DFT results

With DFT-HSE06, we obtain for substitutional sulfur on the oxygen site complexed with substitutional sulfur on the oxygen site in monoclinic hafnium dioxide (No. 14) (charge +1, spin 1/2, on the O site with 3 Hf at a mean 2.08 Å and the O site with 3 Hf at a mean 2.08 Å, about C1 symmetry, nucleus: Hf with 6 O at 2.04 to 2.25 Å and 1 S at 2.55 Å, 5.09 Å from the atom with the most spin) (remark: this charge is never the stable one) a net spin on the atom (in its Voronoi cell) of 0.067 electrons, a net s spin on the atom (in its PAW sphere) of 0.002 electrons, a net p spin on the atom (in its PAW sphere) of 0.006 electrons and a net d spin on the atom (in its PAW sphere) of 0.039 electrons.
Calculations on interstitial Ag in rhombohedral Sb2Te3 (R-3m) (with the pure elements as reservoirs) with rev-vdW-DF2 with HSE06 band edges (remark: an unsure finite-size correction; a lower state may be missing; not checked against measurements) yield a formation energy with Fermi level in mid gap of 0.63 eV and a most stable charge with Fermi level in mid gap of 1 e.
With RPBE ΔSCF on r2SCAN+rVV10 geometries, we obtain for a surface Pt atom (bonded to 9 Pt, and to C and 2 Co of the adsorbate; 0.2 Å above the adsorbate-free surface's top heavy atom) beside the adsorbed product of the step CCTBA → CO* + C11H10Co2O5* (CCTBA dissociates at its Co-C bond) on pristine Pt(111) (surface concentration Γ = 0.94 nm⁻²) (remark: its lab check passed, but had no case like this; the program warned about the relaxation's electronic state; the product may have lower forms) a core-level Pt 4f7/2 binding energy (from the Fermi level, calibrated to one measured line) of 71.61 eV and a core-level Pt 4f7/2 binding-energy shift (relative to the substrate's own line) of 0.55 eV.
Calculations on γ-InSe (R3m) with N on 3.12% of the Se sites (5.3×10²⁰ cm⁻³) (bulk layered crystal, periodic array of neutral dopants, site beside 3 In (in its layer's upper half, along z), at the undoped r2SCAN+rVV10 lattice, site symmetry 3m, no spin-orbit coupling) with LAK on r2SCAN+rVV10 geometries (remark: not checked against measurements; another form is close in energy, and other methods may prefer it; its carriers are neither clearly free nor bound) yield a magnetic moment per dopant of 0.97 μB, a magnetic moment on N of 0.40 μB and a magnetic moment on N's neighbors of -0.04 μB.
With r2SCAN on r2SCAN+rVV10 geometries, we obtain for an m-Hf0.5Zr0.5O2 (001) slab in vacuum (P21/c, 6 cation layers) (alternating planes of hafnium and zirconium, uptake of 4 H2O per 27 Å² cell on each face) (remark: not checked against measurements; some molecules are loosely bound and turn easily; sensitive to the arrangement of H) a magnitude of the difference between its faces' vacuum levels of 0.17 eV.
Calculations on a surface Ge atom (bonded to Si and 3 Ge, and to W of the adsorbate; 1.7 Å below the adsorbate-free surface's top heavy atom) beside reacted WF6 (split into F5W (on Ge and Si) and F (on Si)) on clean, dimerized Si0.5Ge0.5(100) with p(2x2) dimer buckling (surface concentration Γ = 0.82 nm⁻²) with r2SCAN on r2SCAN+rVV10 geometries (remark: one random arrangement of the alloy; other products may be lower) yield a Bader charge of Ge (ground state) of -0.28 e.
Calculations on substitutional hafnium on the aluminum site complexed with substitutional scandium on the aluminum site in aluminium nitride (charge 0, spin 1/2, about C1 symmetry, nucleus: N with 2 Al at 1.83 to 1.85 Å, 1 Hf at 2.02 Å and 1 Sc at 2.07 Å, 2.07 Å from the atom with the most spin) with DFT-HSE06 yield an isotropic ¹⁴N hyperfine coupling a of 0.15 MHz, an axial ¹⁴N hyperfine coupling b (A∥ = a + 2b) of 1.80 MHz, a quadrupole coupling eQVzz/h of ¹⁴N of 0.95 MHz, a field-gradient asymmetry η of 0.04, a net spin on the atom (in its Voronoi cell) of 0.049 electrons and a net p spin on the atom (in its PAW sphere) of 0.008 electrons.
With DFT-r2SCAN, we obtain for Cr on Si's site at the Lomer edge dislocation in Si (Fd-3m) (Burgers vector 1/2⟨110⟩, line along ⟨110⟩, glide plane (001), core structure: 5/7 ring, one defect per 15.4 Å of line) (remark: not checked against measurements; the crystal between the cell's cores is strongly sheared) a transition level above the bulk valence band (0/-1, in the bulk) of 0.77 eV.
With DFT-HSE06, we obtain for an O atom (bonded to 1 H at 0.96 Å, 1 Si at 1.71 Å and 1 Al at 1.83 Å; bonded to the added H; 0.4 Å into the amorphous Al2O3 from the interface) at an O vacancy with added 2 H (charge +2; 0.4 Å into the amorphous Al2O3 from the interface) in a stack of a-Al2O3 on a-SiO2 (remark: one small model of the interface; includes a wider rearrangement of the stack) an intrinsic-atomic-orbital (IAO) charge of O (ground state) of -0.76 e.
With r2SCAN on HSE06 geometries, we obtain for interstitial H next to interstitial H in rutile TiO2 (P42/mnm) (charge 0, spin 1, about C1 symmetry, nucleus: Ti with 6 O at 1.99 to 2.04 Å, 7.49 Å from the atom with the most spin) (remark: hardly checked against measurements for such a metal; much of the isotropic part may be the PAW potential's error; the orbital term is left out, and may be large; in a test radical the isotropic part was over 25% off the all-electron value) an isotropic ⁴⁷Ti hyperfine coupling a of 4.30 MHz.
Calculations on the reaction Si3H8* → SiH3SiHSiH3* + H* on Co/Si-terminated CoSi(100) precovered with 3.4 CH2CHCH2 per nm² (1.17 nm² cell) with optB88-vdW//rev-vdW-DF2 (remark: the same calculation in rev-vdW-DF2 missed its lab check on clean surfaces' barriers; the layer rearranges into a higher form than its reference, and a lower one may exist) yield a reverse activation barrier from the separately adsorbed products of 0.28 eV and an energy of the transition state relative to the gas-phase reactant of -0.98 eV.
With ωB97M-V/C-PCM//B3LYP-D4, we obtain for In silicate In-O scission by H2O2(aq) (cluster model In(OH)2(H2O)-OSi(OH)3, no O-O scission) (3 additional explicit waters, etchant concentration 1 mol/L, via initial coordination of the entering group to the metal) (remark: this method missed its lab check; a structure keeps a stray imaginary mode; the metal has fewer neighbors than in many solids, so may react far more easily than its film; the metal may hold too few waters; ωB97M-V's barriers on metals are below measured ones; forms with a further bridge, which can be much lower, were left out) a Gibbs energy barrier at 25 °C (largest rise from the reactants or any minimum reached first) of 45.7 kJ/mol and a log10 of the Eyring rate per bond in s⁻¹ (25 °C, 1 mol/L of etchant) of 4.8.